Calculated properties

Compound, Symmetry, Case, Functional, Result
Ga2Al2BiAs3, Fmm2, -, PET-OMat-S (machine-learned potential), Hill shear modulus 34.42 GPa; E_VRH 84.92 GPa; highest phonon frequency at q = 0 for the cell used in the calculation 339.9 1/cm; mixing energy relative to GaAlBi2 and GaAlAs2 in the P-4m2 structure 32.95 meV per atom
AlInO3(11-20) slab, R3c, d_slab = 7.7 Å, DFT (PBEsol), surface energy γ 1.39 J m-2